Simulation summary

r²SCAN run on CsGa(SO4)2 in #147 finished: shortest S–O bond length = 1.45 Å, shortest Ga–O bond length = 1.96 Å, shortest Cs–O bond length = 3.09 Å
r2SCAN+rVV10 run on C10H20Br2GeS4 in #13 finished: shortest C–H bond length = 1.09 Å, shortest C–S bond length = 1.81 Å, shortest Ge–Br bond length = 2.48 Å
r²SCAN run on Zr5SiSb3 in P63/mcm finished: shortest Zr–Si bond length = 2.68 Å, closest Zr–Zr contact distance = 2.92 Å, shortest Zr–Sb bond length = 2.98 Å
r²SCAN run on Zr3Au2 in #123 finished: shortest Zr–Au bond length = 2.98 Å, closest Zr–Zr contact distance = 3.17 Å
r2SCAN+rVV10 run on Rb2CaEuP2 in P-4m2 finished: shortest Ca–P bond length = 2.92 Å, shortest Eu–P bond length = 2.92 Å, shortest Rb–P bond length = 3.39 Å
r²SCAN run on CsAgF2 in #63 finished: shortest Ag–F bond length = 2.28 Å, shortest Cs–F bond length = 3.01 Å
r²SCAN run on Pd6Sn2Sb in #189 finished: shortest Pd–Sn bond length = 2.63 Å, shortest Pd–Sb bond length = 2.69 Å
r²SCAN run on V12MoSi3 in Pmmm finished: closest V–V contact distance = 2.28 Å, shortest V–Si bond length = 2.59 Å, shortest V–Mo bond length = 2.63 Å
r²SCAN run on PaU2O8 in #51 finished: shortest U–O bond length = 2.05 Å, shortest Pa–O bond length = 2.08 Å
r²SCAN run on Ca2Ni3IrGe4 in #115 finished: shortest Ni–Ge bond length = 2.37 Å, shortest Ir–Ge bond length = 2.45 Å, shortest Ca–Ni bond length = 3.08 Å
r2SCAN+rVV10 run on Tm2YIn3Te6 in #12 finished: shortest Tm–Te bond length = 3.04 Å, shortest Y–Te bond length = 3.08 Å, shortest In–Te bond length = 3.36 Å
r²SCAN run on Pa2C2S in #15 finished: closest C–C contact distance = 1.40 Å, shortest Pa–C bond length = 2.23 Å, shortest Pa–S bond length = 2.86 Å